DFT results

Task: estimate the PBE0-D3(BJ)//ωB97X-D3(BJ) result for gaseous Ir(NH3)⁺ (triplet, cation of: ammineiridium) (remark: the singlet is spin-contaminated, so the true gap is probably about twice this).
Answer: singlet–triplet splitting ΔE_ST (singlet minus triplet, no ZPE) 0.24 eV